DFT results

At the PET-OMAD-S (machine-learned potential) level, Zn4OTe3 [P-43m] shows a minimum optical phonon frequency ω_min at the Γ point (imaginary modes negative) of 64.11 cm-1. At the PET-MAD-S 1.6 (machine-learned potential) level, SbSO [I4/mmm] (ε_[110] = -1%, uniaxial) shows a minimum optical phonon frequency ω_min at the Γ point (imaginary modes negative) of -58.53 cm-1. According to PBEsol, Fr5CuO2Po [P4/mmm] (+0.5% uniaxial strain along [110]) has a minimum optical phonon frequency ω_min at the Γ point (imaginary modes negative) of 25.52 cm-1. At the PET-MAD-S 1.6 (machine-learned potential) level, NbRhCu4 [F-43m] shows a minimum optical phonon frequency ω_min at the Γ point (imaginary modes negative) of 110.9 cm-1. At the PBEsol level, cubic Hf3N4 shows a minimum optical phonon frequency ω_min at the Γ point (imaginary modes negative) of 100.4 cm-1. According to PBEsol, Sc3AlO [Pmmm] has a minimum optical phonon frequency ω_min at the Γ point (imaginary modes negative) of 160.7 cm-1, an e-ph coupling constant of 0.277 and an electronic MFP λ_e (T = 300 K) of 6.239 nm. At the PBEsol level, CoNiAgIr [Pmm2] (+1% strain along [010], no Poisson relaxation) shows a minimum optical phonon frequency ω_min at the Γ point (imaginary modes negative) of 106.4 cm-1. At the PBEsol level, KGeAs [R3m] shows a minimum optical phonon frequency ω_min at the Γ point (imaginary modes negative) of 91.34 cm-1. According to Stillinger-Weber (force field), ordered Hg0.25Zn0.75S [Cm] (pressurized to 2 GPa) has a minimum optical phonon frequency ω_min at the Γ point (imaginary modes negative) of 70.74 cm-1. According to r2SCAN, VRuNiAu [Pmmm] (remark: doubtful) has a minimum optical phonon frequency ω_min at the Γ point (imaginary modes negative) of 102.4 cm-1. According to PBEsol, Ga5Al2SbAs6 [R3m] (+1% uniaxial strain along [11-20]) has a minimum optical phonon frequency ω_min at the Γ point (imaginary modes negative) of 31.07 cm-1. At the PET-MAD-S 1.6 (machine-learned potential) level, RbLi2Bi [R-3m] shows a minimum optical phonon frequency ω_min at the Γ point (imaginary modes negative) of 38.68 cm-1, an average lattice thermal conductivity at 300 K of 0.915 W/(m·K), a lattice thermal conductivity perpendicular to the c axis at 300 K of 1.246 W/(m·K), a κ_L,c(300 K) of 0.252 W/(m·K) and an average lattice thermal conductivity of the isotopically pure crystal at 300 K of 0.936 W/(m·K).